Calculated properties

1. CoAg(10-10) surface (R-3m), 4.6 Å thick film: PBEsol mean NN distance 2.412 angstrom, film thickness (nucleus to nucleus) 3.192 angstrom, smallest interatomic separation 2.206 angstrom
2. alpha-silver gallium oxide(10-10) surface (R-3m), 5.2 Å thick film: PBEsol mean NN distance 1.904 angstrom, film thickness (nucleus to nucleus) 5.973 angstrom, smallest interatomic separation 1.742 angstrom
3. ZrTiGe2Si2(1 1 0) surface (F222), 4.4 Å thick film: PBE mean NN distance 2.566 angstrom, film thickness (nucleus to nucleus) 2.972 angstrom, smallest interatomic separation 2.493 angstrom
4. TaNbBi2(0 1 0) surface (Imm2), 3.9 Å thick film: PBE mean NN distance 2.814 angstrom, film thickness (nucleus to nucleus) 5.496 angstrom, smallest interatomic separation 2.767 angstrom
5. CuPt-ordered GaAlAs2(11-20) surface, 8.0 Å thick film: PBEsol mean NN distance 2.445 angstrom, film thickness (nucleus to nucleus) 6.556 angstrom, smallest interatomic separation 2.430 angstrom
6. Al2GaP2As(0 1 0) surface (Imm2), 5.9 Å thick film: PBEsol mean NN distance 2.363 angstrom, film thickness (nucleus to nucleus) 4.313 angstrom, smallest interatomic separation 2.333 angstrom
7. Sn2SbBr(11-20) surface (P-6m2), 6.4 Å thick film: PBEsol mean NN distance 2.938 angstrom, film thickness (nucleus to nucleus) 4.527 angstrom, smallest interatomic separation 2.885 angstrom
8. Ru2PtNi2Al5(1 1 0) surface (P4/mmm), 8.5 Å thick film: r2SCAN mean NN distance 2.482 angstrom, film thickness (nucleus to nucleus) 6.537 angstrom, smallest interatomic separation 2.351 angstrom
9. tetragonal silicon disulfide(1 1 0) surface (I-42d), 10.0 Å thick film: PBE mean NN distance 2.095 angstrom, film thickness (nucleus to nucleus) 9.827 angstrom, smallest interatomic separation 1.951 angstrom
10. BC2N(1 1 0) surface (P222_1), 12.8 Å thick film: PBEsol mean NN distance 1.504 angstrom, film thickness (nucleus to nucleus) 11.46 angstrom, smallest interatomic separation 1.395 angstrom
11. cuprostibite (dicopper antimonide), (0 0 1)-oriented surface, 18.4 Å thick film: PBE mean NN distance 2.614 angstrom, film thickness (nucleus to nucleus) 16.18 angstrom, smallest interatomic separation 2.538 angstrom
12. InGaPAs(11-20) surface (P3m1), 8.1 Å thick film: PBEsol mean NN distance 2.422 angstrom, film thickness (nucleus to nucleus) 7.013 angstrom, smallest interatomic separation 2.327 angstrom